With DFT-PBE, we obtain for a Pt2GeSi(100) slab (Pmn21) (5.5 Å film) a work function of 4.73 eV.
Calculations on Hf2CN (P-3m1) with r²SCAN+SOC yield a density of states within about 0.4 eV of the Fermi level of 0.274 states/eV per atom.
Calculations on I substituting for S (next to 3 W) in WVS4 (P-6m2) (1 in 16) with DFT-PBE yield a density of states within about 0.4 eV of the Fermi level of 0.332 states/eV per atom, a spin polarisation near the Fermi level of -14.03 %, a net spin moment of the cell of 1.253 μB and a largest spin moment on one atom of 0.306 μB.
Calculations on a neutral missing oxygen atom (VO) (next to 1 Ti) in Pb2ZrTiO6 (P4mm) (30-atom cell) with DFT (LDA) yield a net spin moment of the cell of 0.092 μB and a largest spin moment on one atom of 0.028 μB.
With DFT (LDA), we obtain for a ZrGe(100) slab (Pnma) (10.5 Å film) a work function of 3.06 eV.
Calculations on a CdZn4Se5(100) slab (I-4m2) (6.1 Å film) with DFT-PBEsol yield a mean distance to the nearest neighbour of 2.425 Å, a distance between the film's outermost nuclei of 4.547 Å and a shortest distance between two atoms of 2.387 Å.
Calculations on a sheet of Hf3S4Se2 (C2/m) (1 layer) with HSE06@PBE yield an electron affinity of 4.71 eV.
With DFT-r2SCAN, we obtain for a ZrSSe(110) slab (Imma) (8.0 Å film) a surface energy of 0.52 J/m2.